We ran EV93 on a Rb-on-Ba substitution in Cu3BaO4 in Cmmm (1 in 4) and found that its calculated gap between filled and empty levels is 0.000 eV. We ran rVV10 on As14In2Te19 in P1 (middle pair) and found that its calculated gap between filled and empty levels is 0.000 eV. When an I-on-Br substitution in H4CoO2Br2 in C2/m (1 in 6) is calculated with HSE06, the calculated gap between filled and empty levels is 3.736 eV, the net spin moment of the cell is 9 μB and the largest spin moment on one atom is 2.675 μB. When a neutral Bi-site vacancy (11-fold site) in Bi2Ba4O in P21/m (28-atom cell) is calculated with PBEsol, the calculated gap between filled and empty levels is 0.000 eV. When a neutral Bi vacancy (site 1 of 2) in CaBiO3 in C2/c (40-atom cell) is calculated with PBEsol, the calculated gap between filled and empty levels is 0.000 eV. We ran B1WC on Cl substituting for O in Ba2RuInO6 in Fm-3m (1 in 18) (remark: not the ground state) and found that its calculated gap between filled and empty levels is 1.069 eV, its net spin moment of the cell is 8 μB and its largest spin moment on one atom is 2.026 μB. We ran r²SCAN0 on Ag3AsS4 in Pmn21 and found that its calculated gap between filled and empty levels is 2.668 eV. When W substituting for Nb in Rb2NbSeCl5 in I4mm (1 in 4) is calculated with M08-SO, the calculated gap between filled and empty levels is 4.866 eV, the net spin moment of the cell is 1 μB and the largest spin moment on one atom is 1.071 μB.